Simulation summary

According to r²SCAN, (001) cleavage with As replacing Si atoms at the fracture plane in tetragonal MoSi$_{2}$ (space group I4/mmm) (C11b structure, 2.44 As per nm² or 1 per 4 primitive cells of the plane, neutral cell, cut between atomic planes 1.33 Å apart, with Si outermost on both sides) (remark: not checked against measurements) has a change in the relaxed work of separation per As atom (its segregation energy from the crystal to the new surface, negative if it embrittles) of -1.65 eV, a relative change in the relaxed work of separation (from the pure crystal's) of -13.1 % and a relaxed work of separation (both faces together) of 4.28 J/m².

According to PBEsol on rescaled r²SCAN geometries, cleavage through a sheet of As on Mo sites in the (100) plane of Mo (space group Im-3m) (2.52 As per nm² or 1 per 4 primitive cells of the plane, neutral cell, cut between atomic planes 1.58 Å apart) (remark: the same calculation in r2SCAN missed its lab check; may be of another magnetic state) has a change in the relaxed work of separation per As atom (its segregation energy from the crystal to the new surface, negative if it embrittles) of -2.35 eV and a relative change in the relaxed work of separation (from the pure crystal's) of -13.6 %.